Simulation summary

According to detailed balance with unit sticking on rev-vdW-DF2, Ru(EtCp)2 adsorbed on Ru(0001) (remark: this method missed its lab check on binding energies) has a common logarithm of the desorption rate coefficient k$_{des}$ in s⁻¹ at 200 °C of 2.1, a common logarithm of the desorption rate coefficient k$_{des}$ in s⁻¹ at 300 °C of 4.8 and a common logarithm of the desorption rate coefficient k$_{des}$ in s⁻¹ at 400 °C of 6.7.